Q: What does r²SCAN give for Cu substituting for Mg (next to 2 As and 3 Br) in Mg4AsBr3Cl2 (P-62m) (6.25% Cu) (remark: doubtful)?
A: The total magnetic moment per cell is 1.002 Bohr magnetons.

Task: estimate the PBE result for the (110) surface of beta-Cu2P2O7 (C2/m) (5.2 Å film).
Answer: total magnetic moment per atom 0.18 μB per atom

Q: What does PBEsol give for the ZrGeSi (110) surface (No. 22) (6.6 Å film)?
A: The specific surface energy is 2.04 J m-2.

Q: What does PBEsol give for a (010) slab of sanmartinite (zinc tungsten oxide) (17.5 Å film) (remark: doubtful: it includes the strain energy of another functional's geometry)?
A: The specific surface energy is 0.41 J m-2.